We ran DFT-HSE06 on monoclinic RbLiCd₃O₄ [Cm] (-0.5% uniaxial strain along [010]) and found that its longest distance from Li to its first shell of neighbours is 2.120 Å and its mean transverse strain is 0.211 %.